Calculated properties

With DFT-r2SCAN, we obtain for a (0001)-oriented MgZn2-type SmOs$_{2}$ surface (terminated by half a layer of Os over Sm) a surface energy per unit area of 1.91 J m-2.
With DFT-r2SCAN, we obtain for a (001)-oriented orthorhombic HfCuSi surface (Pnma, No. 62) (terminated by Cu over Si) a surface energy per unit area of 2.07 J m-2.
Calculations on a (001)-oriented orthorhombic BaYAuTeSe$_{2}$ surface (Cmcm, No. 63) (terminated by half a layer of BaAuTe over Se) with r2SCAN+rVV10 yield a surface energy per unit area of 0.60 J m-2.
With DFT-r2SCAN, we obtain for a (100)-oriented orthorhombic W$_{3}$CoB$_{3}$ surface (Cmcm, No. 63) (terminated by W$_{3}$CoB$_{3}$ over W$_{3}$CoB$_{3}$) a surface energy per unit area of 4.26 J m-2.
With DFT-r2SCAN, we obtain for a (001)-oriented monoclinic TbCuS$_{2}$ surface (P2$_{1}$/c, No. 14) (terminated by half a layer of S over Cu) a surface energy per unit area of 0.74 J m-2.
Calculations on the (10-1) surface of Bi2S6O21 (P-1) (ending in O over O (out of S2O2), O, O, S2O (out of S2O2) and 2 O) with DFT-r2SCAN yield a surface energy per unit area of 0.27 J m-2.
Calculations on the (010) surface of Sr3In4Pb (Cmcm) (ending in 2 Sr over 2 In) with DFT-r2SCAN yield a surface energy per unit area of 0.50 J m-2.
With DFT-r2SCAN, we obtain for the (010) surface of TiBi2 (Fddd) (ending in half a plane of Ti2Bi2 over Bi) a surface energy per unit area of 0.67 J m-2.
With DFT-r2SCAN, we obtain for a (010)-oriented orthorhombic Zr$_{2}$Se surface (Pnnm, No. 58) (terminated by Zr over ZrSe) a surface energy per unit area of 1.37 J m-2.
Calculations on a (0001)-oriented hexagonal Nb$_{3}$AsTe$_{3}$ surface (P6$_{3}$/m, No. 176) (terminated by Nb$_{3}$AsTe$_{3}$ over Nb$_{3}$AsTe$_{3}$) with DFT-r2SCAN yield a surface energy per unit area of 0.89 J m-2.
With DFT-r2SCAN, we obtain for a (001)-oriented orthorhombic LaPtAl surface (Pnma, No. 62) (terminated by La over Pt) a surface energy per unit area of 1.33 J m-2.
With DFT-r2SCAN, we obtain for the (001) surface of VNiP (Pnma) (ending in V over P) a surface energy per unit area of 2.15 J m-2.